| Crystal | Functional | TS W···Cl distance (bond cleavage) [angstrom] | Cl···Al distance in the TS geometry (bond making) [angstrom] | Magnitude of the imaginary vibrational wavenumber at the saddle point, slab kept rigid [cm-1] | Total net Bader charge of the adsorbed species in the TS geometry [e] | ΔE_ZPE‡ for the forward reaction [eV] |
|---|---|---|---|---|---|---|
| WO2Cl2(a) + AlH3(a) → AlH3Cl(a) + WO2Cl(a) on a W(110) surface | rev-vdW-DF2 | 2.59 | 2.98 | 72 | -1.70 | 0.00 |